According to ωB97M-V/SMD//B3LYP-D4, the OH⁻ + N(CH₃)₄⁺ cleavage of SiF₃-H at its Si-H bond in water (associative route in 1 M pre-associated etchant with 3 extra explicit solvent waters) (remark: this method missed its lab check) has an electronic energy of adduct IM1 with respect to the separated reactants of -148.8 kJ/mol, a ΔE‡_elec (separated reactants → TS2, Si–O bond formation) of -118.0 kJ/mol, an electronic energy of the adduct intermediate IM2 with respect to the separated reactants of -124.9 kJ/mol, an electronic energy of the third transition state relative to the separated reactants (Si-H breaks and 3 H transfers) of -47.0 kJ/mol and an electronic energy of the product complex relative to the isolated reactants of -215.5 kJ/mol.